Formula  Space group  Method  Debye temperature from elastic wave velocities [K]
ZrCrMnOs  I4̄m2  PET-OMat-S (machine-learned potential)  302.7
Al₃As₂Sb  Cm  SevenNet-0 (machine-learned potential)  291.0